Computed values

Q: What does HSE06 give for CdSiN2 [I-42d] (+1.2% biaxial strain in the (001) plane)?
A: The conduction-band effective mass is 0.33 m_e.